First-principles data

[r2SCAN] (001)-oriented CsMn₂P₂ surface (space group I4/mmm): vacuum work function = 1.19 eV
[r2SCAN] (11-22)-oriented Ni₂Ga surface (space group P6₃/mmc), ISPIN = 1: vacuum work function = 4.60 eV
[r2SCAN] Nb3Mo (space group P4/mmm), (212) surface: vacuum work function = 3.78 eV
[r2SCAN] CaPd4Ga6 (space group P-6m2), (11-20) surface: vacuum work function = 4.23 eV